Computed values

Crystal  Symmetry  Case  Theory  Remark  ¹⁷O NQCC [MHz]  Local spin population from Voronoi analysis [electrons]
o-HfO2  Pca2_1  pair made of C at the O position and an O-site vacancy (CO–VO), charge +1, spin 1/2, on the O site with 4 Hf at a mean 2.18 Å and the O site with 4 Hf at a mean 2.18 Å, about C1 symmetry, nucleus: O with 3 Hf at 2.03 to 2.13 Å, 2.78 Å from the atom with the most spin  r2SCAN on HSE06 geometries  this charge is never the stable one; the electron may be partly the host's own  1.44  0.045